Computed values

DFT (r2SCAN) gives La3Zn2Al7 (R-3m, #166) a color coordinate L* of 84, a CIELAB a* of 0.00, a b* of 1 and a C* (CIELAB color) of 1.

DFT (r2SCAN) gives Sc3Au4Ge2 (P-62m, #189) an average volume per atom of 18.6 A^3/atom.

DFT (r2SCAN) predicts that Sc6RuIn3 (P21/m) has a mean atoms-in-molecules (AIM) basin volume for Sc of 13.5 Å³, a mean atoms-in-molecules (AIM) basin volume for Ru of 33.6 Å³ and a mean atoms-in-molecules (AIM) basin volume for In of 33.7 Å³.

DFT (r2SCAN) predicts that Cs2PbTa6Cl18 (R-3, #148) has an ab-plane effective electron mass of 10 m0 and a m_e* along c of 19 m0.

DFT (r2SCAN) predicts that Co4Ni15Pd (P4/mmm, #123) has an average volume per atom of 10.9 A^3/atom.

DFT (r2SCAN) predicts that PtAuZn2 (P4/mmm, #123) has an optical absorption per unit volume of a small spherical particle in water between 400 and 700 nm of 23 μm²/μm³ and an optical absorption per unit volume of a small spherical particle in water between 700 and 1350 nm of 2.8 μm²/μm³.

DFT (r2SCAN) gives LaCu9Sn4 (I4/mcm, #140) an enthalpy of formation of -0.19 eV/atom.

DFT (r2SCAN) predicts that CrTa6C3S6 (C2/m, #12) has an absolute value of the spin moment μ_S at the Cr site (SOC included) of 3.07 Bohr magnetons.

hybrid DFT (HSE06) predicts that TlZr2TaO8 (Cmmm) has a theoretical minimum direct energy gap of 3.23 eV, a theoretical energy gap including spin-orbit interaction of 3.25 eV and a theoretical minimum direct band gap with spin-orbit coupling of 3.25 eV.

DFT (r2SCAN) predicts that K2HgNpO6 (C2/m, #12) has a magnetic moment of 0.08 μB/atom.

r2SCAN+rVV10 gives Mg2Ga2Se5 (P-3m1, #164) a m_e* of 0.16 m0.

hybrid DFT (HSE06) predicts that Fr2PdTe2 (Immm, #71) has a theoretical minimum direct energy gap of 2.01 eV, a theoretical energy gap including spin-orbit interaction of 1.12 eV and a theoretical minimum direct band gap with spin-orbit coupling of 1.95 eV.

hybrid DFT (HSE06) gives Rb2WCl6 (C2/m) a theoretical VBM–CBM gap of 1.34 eV.

DFT (r2SCAN) gives SrPd2As2 (I4/mmm) an electronic density of states at the Fermi level N(E_F) of 0.37 per eV per atom.

DFT (r2SCAN) gives HfZrNiP (P21/m, #11) a free-carrier plasma energy without interband screening of 3.31 eV, a smallest eigenvalue of the unscreened plasma frequency tensor of 2.12 eV, a lowest bulk plasmon energy of 18.71 eV, a solar absorptance of an opaque sample of 48 %, a light transmittance τ_v of a 10 nm layer of 33 % and a width of the hyperbolic region of 0.00 eV.

DFT (r2SCAN) predicts that Ni4ZnIn (C2/m, #12) has an ε_2^inter(3 eV) of 8.3 and an ε_2^inter(5 eV) of 9.8.